LAK with a full core hole on r2SCAN geometries predicts that an O atom (neighbours Ga at 1.82 Å (which has 4 O), Zn at 1.95 Å (4 O), In at 2.09 Å (3 O); 2.6 Å from the defect) at an O vacancy (charge 0; the missing O was bonded to 1 In and 3 Zn; nearest metals In at 1.4 Å, Zn at 1.7 Å, Zn at 2.1 Å, Zn at 2.4 Å and Ga at 3.7 Å) in amorphous InGaZnO₄ quenched at 270 K/ps (spectrum broadened by 1 eV, photon energies calibrated using the experimental ZnO peak) (remark: such values missed their lab check; a learned potential made the glass) has an onset energy of the oxygen K-edge NEXAFS spectrum at the 0.25 Mb level of 531.76 eV, a centre of gravity of the oxygen K-edge X-ray absorption spectrum over 528–548 eV of 538.59 eV, an energy of the 1st of 3 peaks in the oxygen K-edge X-ray absorption spectrum of 534.9 eV, an energy position of oxygen K-edge XANES peak 2 of 3 of 541.6 eV and an O K-edge XANES peak position (peak 3 of 3) of 546.6 eV.